{"formula": "TaNbGe (001)", "sg": "No. 62", "case": "thickness t = 16.9 Å", "xc": "hybrid DFT (HSE06)", "calculated band gap [eV]": 0.00}
{"formula": "Sr4STe2Se", "sg": "No. 65", "xc": "r2SCAN+D4", "calculated band gap [eV]": 2.30}
{"formula": "Ni2Sn3 (10-11)", "sg": "No. 167", "case": "thickness t = 10.5 Å", "xc": "HSEsol", "calculated band gap [eV]": 0.00}
{"formula": "NaCa2NSe", "sg": "No. 123", "xc": "hybrid DFT (HSE06)", "calculated band gap [eV]": 1.44}
{"formula": "Cs4KH5", "case": "(11-20) film, ≈9-Å-thick layer with the outermost Cs substituted by Tl, indices in the ordered crystal's lattice basis", "xc": "PBEsol+D3(BJ)", "calculated band gap [eV]": 1.86}
{"formula": "Cs2PdTe2 (100)", "sg": "No. 71", "case": "thickness t = 6.1 Å", "xc": "HISS", "calculated band gap [eV]": 0.00}
{"formula": "AuAg4In (100)", "sg": "No. 65", "case": "thickness t = 6.1 Å", "xc": "hybrid DFT (HSE06)", "calculated band gap [eV]": 0.00}
{"formula": "Mn2Fe", "sg": "C2/c", "case": "(001) surface, 5.9 Å film", "xc": "r2SCAN+rVV10", "remark": "doubtful", "calculated band gap [eV]": 0.00}
{"formula": "MgMnF4 (001)", "sg": "No. 15", "case": "thickness t = 3.6 Å", "xc": "hybrid DFT (HSE06)", "calculated band gap [eV]": 5.56}
{"formula": "ThN", "case": "(001) film, ≈13 Å thick, Th → Ti substitution at the outermost Th sites", "xc": "HISS", "calculated band gap [eV]": 0.00}
{"formula": "MgZr2Pt", "case": "(110) film, ≈12 Å thick, Mg → Cd substitution at the outermost Mg sites", "xc": "hybrid DFT (HSE06)", "calculated band gap [eV]": 0.00}
{"formula": "Ba2Sr3Pd", "sg": "No. 71", "xc": "HSEsol", "calculated band gap [eV]": 0.00}
{"formula": "Pb4S2SeTe (10-10)", "sg": "No. 166", "case": "thickness t = 3.7 Å", "xc": "HSE12", "calculated band gap [eV]": 1.26}
{"formula": "CaRuAsF (100)", "sg": "No. 129", "case": "thickness t = 6.0 Å", "xc": "DFT-PBEsol", "calculated band gap [eV]": 0.00}
{"formula": "MgZr3Pt2PdAl2", "sg": "Amm2", "case": "(010) surface, 12.4 Å film", "xc": "hybrid DFT (HSE06)", "calculated band gap [eV]": 0.00}
{"formula": "CrPd8", "sg": "No. 139", "xc": "r2SCAN+rVV10", "remark": "not the ground state", "calculated band gap [eV]": 0.00}
{"formula": "SrAuBi", "sg": "F-43m", "case": "(110) surface, 10.0 Å film", "xc": "DFT-PBEsol", "calculated band gap [eV]": 0.00}
{"formula": "Ta4Rh5In", "sg": "P4/mmm", "xc": "hybrid DFT (HSE06)", "calculated band gap [eV]": 0.00}
{"formula": "MgPdAu6 (110)", "sg": "No. 69", "case": "thickness t = 7.0 Å", "xc": "hybrid DFT (HSE06)", "calculated band gap [eV]": 0.00}
{"formula": "Sn2Ge2S3Se5", "sg": "No. 6", "case": "sheet, layer number N = 1", "xc": "HSEsol", "calculated band gap [eV]": 1.09}
{"formula": "Pt3SSe2Te3", "sg": "Cm", "xc": "OFR2", "calculated band gap [eV]": 0.00}
{"formula": "CdZn3Se3Te", "sg": "No. 160", "xc": "SCAN0", "calculated band gap [eV]": 2.72}
{"formula": "Mn2CoZn", "case": "(110) film, ~8 Å thick", "xc": "DFT-PBEsol", "remark": "doubtful", "calculated band gap [eV]": 0.00}
{"formula": "SnPt2STe3Se2", "sg": "No. 8", "xc": "rVV10", "remark": "doubtful: it relaxed to a cell whose proportions differ from the given one's by over 8%", "calculated band gap [eV]": 0.00}